Calculated properties

ZrCl4 on the Ru(0001) surface covered by one monolayer of H occupying fcc threefold hollows, non-dissociative adsorption, θ = 0.99 nm⁻² by r2SCAN+rVV10 -> surface preparation energy (distortion to the adsorption geometry) 0.00 eV, adsorbate distortion energy 0.00 eV, adsorbate-surface interaction energy relative to the deformed fragments -0.51 eV, dispersion component of the adsorption energy from the nonlocal correlation functional -0.41 eV, ΔZPE of adsorption 0.01 eV, harmonic wavenumber of the highest-frequency adsorbate mode 424 cm⁻¹
SiH2(NEt2)2 adsorbed on amorphous SiO2 with 4.1 Si-CH3 per nm², non-dissociative adsorption, θ = 0.69 nm⁻² by rev-vdW-DF2//r2SCAN+rVV10 (remark: not checked against measurements; one small patch, and a learned potential made the glass) -> electronic adsorption energy ΔE_ads, exothermic negative -0.65 eV
perovskite SrTiO3 with 1 Ti substituting for Sr and 1 Sr vacancy per 4 formula units, lowest-energy config. found, stress = 0, SG P1, pseudocubic a ≤ b ≤ c by DFT (LDA) (remark: the same calculation in r2SCAN+rVV10 missed its lab check; omits the quantum motion that keeps real SrTiO3 non-polar) -> wavenumber of the soft transverse optical phonon polarised along a 315 cm⁻¹, soft-mode wavenumber along b 216 cm⁻¹, soft-mode frequency (E ∥ c) 353 cm⁻¹, fraction of the a-axis ionic permittivity due to the soft mode 0.17, soft-mode share of the b-axis lattice permittivity 0.12, c-axis soft-mode contribution normalized to the c-axis ionic dielectric constant 0.27
amorphous Si36N22C28H54 (SiCN:H, [H] = 39 at.%), reaction Si-C + HCl → Si-Cl + H-C of one molecule with one Si-C bond, product geometry after breaking one typical 1.87 Å bond that joined the target Si (neighbors: 1 N, 3 C) to the leaving C (neighbors: 2 H, 2 Si, angles to this bond 105°, 113° and 117°) by r2SCAN+rVV10 (remark: the glass is a bond-switching model) -> Si(attacked)–C(leaving) distance 3.47 Å, r(Si_attacked–Cl_molecule) 2.08 Å, r(Cl_mol···H_transferred) 2.70 Å, distance of the transferred hydrogen atom from the leaving carbon atom 1.09 Å
InGaZnO4 (P2/m), S on O's site, Ga and Zn ordered in rows, charge +1, spin 1/2, on the O site with 2 Ga and 2 Zn at a mean 2.03 Å, about Cs symmetry, nucleus: O with 1 Ga at 1.87 Å and 2 Zn at 1.99 to 2.00 Å, 2.78 Å from the atom with the most spin, mean of 2 alike by r2SCAN on HSE06 geometries (remark: this charge is never the stable one; in a test radical the isotropic part was over 25% off the all-electron value) -> isotropic ¹⁷O hyperfine constant A_iso -28.8 MHz, axial component of the ¹⁷O hyperfine tensor, (A∥ − A_iso)/2 -15.4 MHz
amorphous In2O3 (a-In2O3), O atom (bonded to 4 In; 2.58 Å from the defect) at an O vacancy holding two H (charge +2; as one H on metal and a hydroxyl; the missing O was bonded to 4 In; nearest metals In at 2.0 Å, In at 2.3 Å, In at 2.4 Å, In at 3.0 Å and In at 3.7 Å) by DFT-r2SCAN (remark: not checked against measurements; a learned potential made the glass; without the cell's charged background, about 0.2 eV higher per unit of positive charge; with the core hole its sign may differ) -> O 1s XPS binding energy shift (initial-state approximation) referenced to the mean of all O sites in the defect-free film -0.28 eV, initial-state contribution to the O 1s binding energy shift, referenced to the same atom with no defect present 0.00 eV
the gas-phase reaction Cr(CO)5(NCMe) → Cr(CO)4(NCMe) + CO, NCMe: acetonitrile by ωB97M(2)//PBE0-D3(BJ) (remark: this method missed its lab check) -> bond dissociation enthalpy (BDE) at 298 K 163.6 kJ/mol
CH3CH* → CH3* + CH* on Rh(111) by harmonic transition-state theory on RPBE//rev-vdW-DF2 -> log10 of the forward rate constant in s⁻¹ at 200 °C 2.3, log10 of the forward rate constant in s⁻¹ at 300 °C 4.2, log10 of the forward rate constant in s⁻¹ at 400 °C 5.5, common logarithm of the rate constant of the back reaction in s⁻¹ per site, at 300 °C and unit coverages 4.3
gas-phase dissociative electron attachment e⁻ + SnCl2(NMe3) → SnCl(NMe3)⁻ (as loosely held pieces) + Cl by r2SCAN-D4//ωB97X-D3(BJ) (remark: not checked against measurements) -> thermochemical threshold E_th(0 K) 3.47 eV
gas-phase dissociative ionization e⁻ + PH2(SiMe3) → PH2⁺ + SiMe3 + 2 e⁻ by B2GP-PLYP-D3(BJ)//ωB97X-D3(BJ) (remark: not checked against measurements) -> thermochemical threshold E_th(0 K) 12.96 eV
neutral Zn atom interacting with a neutral Hf atom in vacuum, most stable electronic state found, E = 0 for the dissociated atoms by scalar-relativistic ωB97M-V (remark: not checked against measurements) -> energy relative to the separated atoms at R = 0.35 Å 7644.0 eV, energy relative to the separated atoms at R = 0.4 Å 5139.6 eV, energy relative to the separated atoms at R = 0.45 Å 3584.7 eV, energy relative to the separated atoms at R = 0.5 Å 2569.7 eV, energy relative to the separated atoms at R = 0.6 Å 1376.9 eV, energy relative to the separated atoms at R = 0.7 Å 748.5 eV
clean Si(001)-(2×1) surface, reaction Si3H8(g) → Si3H7* + H* (dissociative adsorption) at the two atoms of one dimer (bare Si and bare Si), lateral cell area of 2.36 nm² by r2SCAN+rVV10 (remark: not checked against measurements) -> adsorption energy prior to reaction, negative for binding -0.78 eV, reaction energy ΔE, separated reactants → product -2.69 eV
an O vacancy with added Cl near the interface of amorphous Al2O3 on amorphous In3GaZn2O8, 0.4 Å into the amorphous In3GaZn2O8 from interface 1 by HISS (remark: one site in one model; not checked against measurements) -> E_b(Cl) at constant q = +1 (vs. free Cl atom, E_b > 0 means bound) 4.66 eV
H interstitial (H_i) near the interface, nitrided SiO2 on 4H-SiC polar faces, nitrided SiO2/4H-SiC(0001) interface 1 (Si face), 3.5 Å into the a-SiO2, bound to 1 O in the +1 charge state and 1 Si in the -1 state by TASK (remark: one site in one model; its depth differs with its charge; the same calculation in HSE06 missed its lab check) -> effective correlation energy U (negative for negative-U behavior), charge state 0 -1.12 eV
fluorinated α-Al2O3(0001) with 15.3 F/nm², reaction Al(acnac)* + F* + Hacnac(g) → Al(acnac)2* + HF(g) (acnac = 4-iminopent-2-en-2-olate) at a top Al atom (originally bonded to 3 O and 3 F), A = 1.37 nm² per surface cell by RPBE//r2SCAN+rVV10 (remark: not checked against measurements; a state may be metastable; crowded by its periodic images) -> ligand-uptake reaction energy 0.55 eV
peroxide-type STH defect (q = +2) in a-InGaZnO (In/Ga/Zn = 1/4/1), on atoms within a few Å of an O site at the top of the valence band, originally bonded to Ga at 1.84 Å, Zn at 2.04 Å, Ga at 2.18 Å, In at 2.27 Å, Fermi level at the conduction band minimum, against the perfect film by DD-PBE0 (remark: a learned potential made the glass; not checked against measurements, and a related check on crystals missed; one site in one model; includes a lasting rearrangement of the glass) -> formation energy at charge +2 4.65 eV